Simulation summary

Formula	Symmetry	System	Theory	Remark	E_surf [J/m²]
intermetallic TiAuAl	I4mm	(110)-oriented surface, 8.3 Å thin film	DFT-HSE06	doubtful: it includes the strain energy of another functional's geometry	1.57
intermetallic La₂RuZn₄	P4/nmm	(100)-oriented surface, 10.6 Å thin film	DFT-r2SCAN	-	1.10
FePd3Au	C2/c	(001) surface, 6.7 Å film	DFT-HSE06	doubtful: it includes the strain energy of another functional's geometry	1.18
Ti₃Se (titanium selenide)	Cmcm	(010)-oriented surface, 14.1 Å thin film	DFT-PBEsol	-	2.19
intermetallic Ca₄IrCu	C2/c	(001)-oriented surface, 8.0 Å thin film	DFT-HSE06	doubtful: it includes the strain energy of another functional's geometry	0.68
Sr3Mg2Zn7	C2/m	(100) surface, 9.3 Å film	SG4	doubtful: it includes the strain energy of another functional's geometry	0.77
intermetallic Sc₈Ta	I4/mmm	(001)-oriented surface, 6.7 Å thin film	DFT-HSE06	doubtful: it includes the strain energy of another functional's geometry	1.31
intermetallic Y₃CuZn₂	P4/mmm	(101)-oriented surface, 13.2 Å thin film	DFT-PBEsol	-	1.41
GeSc₅Te₄	I4/m	(100)-oriented surface, 4.6 Å thin film	DFT-r2SCAN	-	0.78
Bi₂SSe₂	Pnma	(001)-oriented surface, 11.5 Å thin film	DFT-HSE06	-	0.19
SrSn₂Ge₂ (strontium tin germanide)	P3̄m1	(112̄0)-oriented surface, 9.6 Å thin film	DFT-PBEsol	-	0.58
Sc2FeSi2	C2/m	(010) surface, 5.9 Å film	DFT-HSE06	doubtful: it includes the strain energy of another functional's geometry	1.50
Pd2Au2Ag3	C2/m	(110) surface, 11.0 Å film	PET-MAD-S 1.6 (machine-learned potential)	-	1.34
SrCaAg₂As₂ (strontium calcium silver arsenide)	P3̄m1	(112̄0)-oriented surface, 6.7 Å thin film	DFT-r2SCAN	-	0.93
intermetallic Pt₂Ni₂Cu₅Al	C2	(100)-oriented surface, 6.3 Å thin film	SevenNet-l3i5 (machine-learned potential)	-	1.47
ZrIrP (zirconium iridium phosphide)	Pnma	(100)-oriented surface, 13.0 Å thin film	GAM	doubtful: it includes the strain energy of another functional's geometry	2.52
O₁₂Sc₆Te	R3̄	(101̄1)-oriented surface, 11.8 Å thin film	DFT-PBEsol	-	1.45
MnRhCoSi (manganese rhodium cobalt silicide)	F4̄3m	(110)-oriented surface, 6.1 Å thin film	DFT-PBEsol	-	2.11
intermetallic Hf₂CrIn	P4/mmm	(110)-oriented surface, 11.5 Å thin film	DFT-PBEsol	-	1.93
CHfN₂Zr₂	I4/mmm	(110)-oriented surface, 6.9 Å thin film	PET-OMAD-S (machine-learned potential)	-	1.61
Fe8Al2Si	C2/m	(100) surface, 15.0 Å film	DFT-r2SCAN	doubtful: it includes the strain energy of another functional's geometry	1.94
La₆Co₂N (lanthanum cobalt nitride)	C2/m	(010)-oriented surface, 3.8 Å thin film	WC	doubtful: it includes the strain energy of another functional's geometry	1.03
HfZrCTe	P-3m1	(11-20) surface, 5.2 Å film	DFT-PBEsol	-	1.86
intermetallic MgLaSn	P4/nmm	(100)-oriented surface, 18.4 Å thin film	optB88-vdW	-	1.08
C₂Hf₂NZr	P3m1	(112̄0)-oriented surface, 4.9 Å thin film	r²SCAN+SOC	doubtful: it includes the strain energy of another functional's geometry	3.70
intermetallic BaSrPdGa	R3m	(112̄0)-oriented surface, 4.4 Å thin film	MACE-MPA-0 (machine-learned potential)	-	0.46
intermetallic Ti₆RhCu	I4/mmm	(100)-oriented surface, 10.6 Å thin film	BEEF-vdW	doubtful: it includes the strain energy of another functional's geometry	1.93
C₃Si₂W	Imm2	(010)-oriented surface, 9.6 Å thin film	DFT-PBEsol	-	1.49
MgTiCuIn	P4mm	(110) surface, 4.3 Å film	PET-OMat-S (machine-learned potential)	-	1.02
Zr4CuSe4S4	F-43m	(001) surface, 5.2 Å film	r²SCAN+SOC	doubtful: it includes the strain energy of another functional's geometry	0.52
intermetallic ScCoCuIn	F4̄3m	(110)-oriented surface, 6.6 Å thin film	DFT-r2SCAN	doubtful: it includes the strain energy of another functional's geometry	1.48
CuGe₂P₃	Cc	(010)-oriented surface, 17.0 Å thin film	DFT-r2SCAN	-	0.91